Simulation summary

[LDA] tetragonal BeZnO2 (I-42d, no. 122), (110) facet, 4.6-Å-thick slab: electron affinity χ = 3.85 eV